Calculated properties

Compound; Space group; Method; Result
Th2N2S; P-3m1; r2SCAN meta-GGA; "rms thermal displacement of Th atoms parallel to c at 298 K 0.059 angstrom; square root of the mean-square displacement (MSD) of Th along an axis normal to c at 298 K 0.060 angstrom; rms thermal displacement of N atoms parallel to c at 298 K 0.074 angstrom; square root of the mean-square displacement (MSD) of N along an axis normal to c at 298 K 0.076 angstrom; rms thermal displacement of S atoms parallel to c at 298 K 0.076 angstrom; square root of the mean-square displacement (MSD) of S along an axis normal to c at 298 K 0.083 angstrom"
CsLiF2 (cesium lithium fluoride); C2/c; r2SCAN meta-GGA; "r.m.s. amplitude of vibration of cesium parallel to the a axis at 298 K 0.138 angstrom; square root of the b-axis mean-square displacement of Cs at 298 K 0.156 angstrom; rms thermal displacement of Cs atoms parallel to c at 298 K 0.139 angstrom; r.m.s. amplitude of vibration of lithium parallel to the a axis at 298 K 0.128 angstrom; square root of the b-axis mean-square displacement of Li at 298 K 0.143 angstrom; rms thermal displacement of Li atoms parallel to c at 298 K 0.128 angstrom"
Ba3PdAl10O20; C2/m; r2SCAN meta-GGA; "r.m.s. amplitude of vibration of barium parallel to the a axis at 298 K 0.082 angstrom; square root of the b-axis mean-square displacement of Ba at 298 K 0.097 angstrom; rms thermal displacement of Ba atoms parallel to c at 298 K 0.098 angstrom; r.m.s. amplitude of vibration of palladium parallel to the a axis at 298 K 0.058 angstrom; square root of the b-axis mean-square displacement of Pd at 298 K 0.052 angstrom; rms thermal displacement of Pd atoms parallel to c at 298 K 0.047 angstrom"
NiRhP; P4/nmm; r2SCAN meta-GGA; "rms thermal displacement of Ni atoms parallel to c at 298 K 0.073 angstrom; square root of the mean-square displacement (MSD) of Ni along an axis normal to c at 298 K 0.063 angstrom; rms thermal displacement of Rh atoms parallel to c at 298 K 0.058 angstrom; square root of the mean-square displacement (MSD) of Rh along an axis normal to c at 298 K 0.078 angstrom; rms thermal displacement of P atoms parallel to c at 298 K 0.056 angstrom; square root of the mean-square displacement (MSD) of P along an axis normal to c at 298 K 0.070 angstrom"
Ca3CuRhO6; C2/c; r2SCAN meta-GGA; "r.m.s. amplitude of vibration of rhodium parallel to the a axis at 298 K 0.059 angstrom; square root of the b-axis mean-square displacement of Rh at 298 K 0.062 angstrom; rms thermal displacement of Rh atoms parallel to c at 298 K 0.054 angstrom; r.m.s. amplitude of vibration of oxygen parallel to the a axis at 298 K 0.085 angstrom; square root of the b-axis mean-square displacement of O at 298 K 0.097 angstrom; rms thermal displacement of O atoms parallel to c at 298 K 0.081 angstrom"
Ti4O5 (titanium oxide); I4/m; r2SCAN+U; "rms thermal displacement of Ti atoms parallel to c at 298 K 0.062 angstrom; square root of the mean-square displacement (MSD) of Ti along an axis normal to c at 298 K 0.061 angstrom; rms thermal displacement of O atoms parallel to c at 298 K 0.070 angstrom; square root of the mean-square displacement (MSD) of O along an axis normal to c at 298 K 0.068 angstrom"
CaAgTeF; P4/nmm; r2SCAN meta-GGA; "rms thermal displacement of F atoms parallel to c at 298 K 0.109 angstrom; square root of the mean-square displacement (MSD) of F along an axis normal to c at 298 K 0.109 angstrom"
BaPdGe3 (barium palladium germanide); I4mm; r2SCAN meta-GGA; "rms thermal displacement of Ba atoms parallel to c at 298 K 0.090 angstrom; square root of the mean-square displacement (MSD) of Ba along an axis normal to c at 298 K 0.089 angstrom; rms thermal displacement of Pd atoms parallel to c at 298 K 0.086 angstrom; square root of the mean-square displacement (MSD) of Pd along an axis normal to c at 298 K 0.085 angstrom; rms thermal displacement of Ge atoms parallel to c at 298 K 0.088 angstrom; square root of the mean-square displacement (MSD) of Ge along an axis normal to c at 298 K 0.098 angstrom"
Na2Cd(SeO4)2·2H2O; P21/c; r2SCAN meta-GGA; "r.m.s. amplitude of vibration of sodium parallel to the a axis at 298 K 0.142 angstrom; square root of the b-axis mean-square displacement of Na at 298 K 0.158 angstrom; rms thermal displacement of Na atoms parallel to c at 298 K 0.173 angstrom; r.m.s. amplitude of vibration of cadmium parallel to the a axis at 298 K 0.111 angstrom; square root of the b-axis mean-square displacement of Cd at 298 K 0.124 angstrom; rms thermal displacement of Cd atoms parallel to c at 298 K 0.114 angstrom"
Na2Tl2B10O17; C2/c; r2SCAN meta-GGA; "r.m.s. amplitude of vibration of sodium parallel to the a axis at 298 K 0.138 angstrom; square root of the b-axis mean-square displacement of Na at 298 K 0.134 angstrom; rms thermal displacement of Na atoms parallel to c at 298 K 0.126 angstrom; r.m.s. amplitude of vibration of thallium parallel to the a axis at 298 K 0.162 angstrom; square root of the b-axis mean-square displacement of Tl at 298 K 0.177 angstrom; rms thermal displacement of Tl atoms parallel to c at 298 K 0.206 angstrom"
Ca6P3N; R-3; r2SCAN+rVV10; "rms thermal displacement of Ca atoms parallel to c at 298 K 0.121 angstrom; square root of the mean-square displacement (MSD) of Ca along an axis normal to c at 298 K 0.102 angstrom; rms thermal displacement of P atoms parallel to c at 298 K 0.123 angstrom; square root of the mean-square displacement (MSD) of P along an axis normal to c at 298 K 0.098 angstrom; rms thermal displacement of N atoms parallel to c at 298 K 0.108 angstrom; square root of the mean-square displacement (MSD) of N along an axis normal to c at 298 K 0.097 angstrom"
YAgOTe; P4/nmm; r2SCAN meta-GGA; "rms thermal displacement of Ag atoms parallel to c at 298 K 0.137 angstrom; square root of the mean-square displacement (MSD) of Ag along an axis normal to c at 298 K 0.134 angstrom; rms thermal displacement of Y atoms parallel to c at 298 K 0.085 angstrom; square root of the mean-square displacement (MSD) of Y along an axis normal to c at 298 K 0.076 angstrom; rms thermal displacement of O atoms parallel to c at 298 K 0.093 angstrom; square root of the mean-square displacement (MSD) of O along an axis normal to c at 298 K 0.077 angstrom"
Hf5Si3 (hafnium silicide); P6_3/mcm; r2SCAN meta-GGA; "rms thermal displacement of Hf atoms parallel to c at 298 K 0.064 angstrom; square root of the mean-square displacement (MSD) of Hf along an axis normal to c at 298 K 0.060 angstrom; rms thermal displacement of Si atoms parallel to c at 298 K 0.080 angstrom; square root of the mean-square displacement (MSD) of Si along an axis normal to c at 298 K 0.062 angstrom"
K2NaInAs2 (potassium sodium indium arsenide); Ibam; r2SCAN+rVV10; "r.m.s. amplitude of vibration of indium parallel to the a axis at 298 K 0.109 angstrom; square root of the b-axis mean-square displacement of In at 298 K 0.118 angstrom; rms thermal displacement of In atoms parallel to c at 298 K 0.103 angstrom; r.m.s. amplitude of vibration of arsenic parallel to the a axis at 298 K 0.115 angstrom; square root of the b-axis mean-square displacement of As at 298 K 0.121 angstrom; rms thermal displacement of As atoms parallel to c at 298 K 0.112 angstrom"
spodiosite-type Ca2(AsO4)Cl; -; r2SCAN meta-GGA; "r.m.s. amplitude of vibration of oxygen parallel to the a axis at 298 K 0.096 angstrom; square root of the b-axis mean-square displacement of O at 298 K 0.092 angstrom; rms thermal displacement of O atoms parallel to c at 298 K 0.101 angstrom; r.m.s. amplitude of vibration of chlorine parallel to the a axis at 298 K 0.123 angstrom; square root of the b-axis mean-square displacement of Cl at 298 K 0.137 angstrom; rms thermal displacement of Cl atoms parallel to c at 298 K 0.101 angstrom"
TlGaTe2 (thallium gallium telluride); I4/mcm; r2SCAN+rVV10; "rms thermal displacement of Tl atoms parallel to c at 298 K 0.179 angstrom; square root of the mean-square displacement (MSD) of Tl along an axis normal to c at 298 K 0.214 angstrom; rms thermal displacement of Ga atoms parallel to c at 298 K 0.102 angstrom; square root of the mean-square displacement (MSD) of Ga along an axis normal to c at 298 K 0.140 angstrom; rms thermal displacement of Te atoms parallel to c at 298 K 0.116 angstrom; square root of the mean-square displacement (MSD) of Te along an axis normal to c at 298 K 0.129 angstrom"